DFT results

HSE06 predicts that AgBi2S3F (P2_1/m) has a calculated Eg of 1.25 eV.